Relaxed structures from a DFT study of the etch step (*N)2(*NH)Si(OH) + HF(g) → (*N)2SiF(OH)···*NH2 (HF adding across the Si-N back bond (to *NH)) on β-Si3N4(0001) with 6.0 OH and 6.0 NH per nm²

They can include metastable forms, forms that only their symmetry keeps from distorting, and reference structures, such as a clean host or a free molecule. Many lattices were held, and may come from another functional. Learned potentials proposed many of the starting structures, and made any amorphous part.

A slab (1 F, 37 H, 60 N, 9 O and 45 Si atoms), relaxed in r2SCAN+rVV10 with the first 60 atoms held:
152
Lattice="13.1581 0 0 -6.5791 11.3953 0 0 0 25" pbc="T T F"
H 10.907 0.976 6
H 6.859 1.361 6
H 1.971 1.461 6
H 4.328 4.775 6
H 0.28 5.159 6
H 8.55 5.26 6
H -2.251 8.573 6
H 6.859 8.958 6
H 1.971 9.058 6
H 4.546 1.866 6.36
H -0.657 2.727 6.36
H 9.269 3.005 6.359
H -2.033 5.664 6.36
H 5.922 6.525 6.36
H 2.689 6.803 6.359
H 4.546 9.463 6.36
H -0.657 10.323 6.36
H -3.89 10.602 6.359
N 8.772 0 7.197
Si 10.487 0.212 7.197
Si 7.731 1.379 7.197
Si 1.52 2.207 7.197
N -0.203 2.392 7.197
N 4.609 2.426 7.197
N 8.752 2.779 7.197
N 2.193 3.798 7.197
Si 3.908 4.011 7.197
Si 1.152 5.177 7.197
Si 8.099 6.006 7.197
N -1.97 6.225 7.197
N 6.376 6.191 7.197
N 2.173 6.577 7.197
N -4.386 7.597 7.197
Si -2.672 7.809 7.197
Si 7.731 8.975 7.197
Si 1.52 9.804 7.197
N -0.203 9.989 7.197
N 4.609 10.023 7.197
N -4.406 10.375 7.197
N 4.386 0 8.649
N 10.985 1.02 8.649
N 1.97 1.372 8.649
N 6.783 1.406 8.649
Si 5.059 1.591 8.649
Si -1.152 2.42 8.649
Si 9.251 3.586 8.649
N -2.193 3.799 8.649
N 4.406 4.818 8.649
N 0.203 5.205 8.649
N 8.549 5.171 8.649
Si -1.52 5.389 8.649
Si 5.427 6.218 8.649
Si 2.672 7.384 8.649
N 4.386 7.597 8.649
N -2.173 8.617 8.649
N 1.97 8.969 8.649
N 6.782 9.003 8.649
Si 5.059 9.188 8.649
Si -1.152 10.017 8.649
Si -3.908 11.183 8.649
N 8.769 0 10.115
Si 10.486 0.192 10.096
Si 7.741 1.394 10.099
Si 1.522 2.213 10.09
N -0.214 2.395 10.108
N 4.612 2.413 10.096
N 8.775 2.792 10.104
N 2.199 3.802 10.111
Si 3.921 4.001 10.093
Si 1.162 5.186 10.095
Si 8.086 6.006 10.101
N -1.96 6.209 10.101
N 6.36 6.194 10.096
N 2.177 6.59 10.105
N 8.773 7.591 10.106
Si -2.67 7.801 10.098
Si 7.736 8.978 10.101
Si 1.498 9.805 10.099
N -0.224 9.997 10.097
N 4.614 10.007 10.099
N -4.405 10.39 10.094
N 1.981 1.387 11.534
N 6.796 1.444 11.545
Si -1.207 2.397 11.519
N 4.428 4.8 11.54
N -2.192 8.614 11.535
N 1.928 8.969 11.548
N 6.795 8.988 11.544
N 4.389 0.008 11.648
N 10.974 1 11.554
Si 5.078 1.586 11.555
Si 9.24 3.608 11.576
N 0.215 5.17 11.554
N 8.52 5.171 11.553
Si -1.509 5.405 11.573
Si 5.423 6.219 11.562
Si 2.662 7.414 11.566
Si 5.082 9.189 11.57
Si -1.174 10.001 11.561
Si -3.907 11.183 11.558
N -2.182 3.798 11.681
N 4.38 7.597 11.659
N -1.991 6.298 12.927
N 4.549 10.064 12.927
N -4.423 10.328 12.924
Si 10.432 0.209 13.028
Si 7.717 1.363 13.014
Si 1.674 2.207 13.007
N -0.148 2.316 13.012
N 4.558 2.451 12.957
N 8.755 2.729 12.973
Si 3.915 4.037 12.999
Si 1.154 5.165 12.994
Si 8.129 6.02 13.029
N 6.412 6.221 12.973
N 2.16 6.542 12.98
Si -2.705 7.843 13.015
Si 7.72 8.97 13.027
Si 1.523 9.81 13.018
N -0.179 10.007 12.959
N 8.737 0 13.112
N 2.21 3.817 13.098
N 8.76 7.601 13.123
H -0.389 1.446 13.529
H 2.938 6.456 13.637
H 6.108 6.941 13.633
H -0.508 10.683 13.649
H 4.188 1.829 13.676
H 9.503 2.669 13.665
H -0.45 3.063 13.651
H -1.992 5.772 13.794
H 4.49 9.497 13.766
H -3.871 10.514 13.755
H 5.253 5.237 14.239
O 10.888 1.079 14.325
O 6.75 1.329 14.33
O 2.071 1.412 14.345
H 6.072 2.019 14.318
H 8.403 4.245 14.282
O 4.343 4.896 14.318
O 0.113 5.034 14.269
O 8.606 5.19 14.346
H 1.811 8.052 14.277
O -2.246 8.67 14.341
H -1.313 8.928 14.305
O 2.013 8.998 14.342
O 6.764 8.984 14.337
H 6.589 9.913 14.647
H 1.334 0.803 14.682
H 11.696 0.705 14.785
F -0.017 0.154 14.88
H 0.531 4.866 15.12
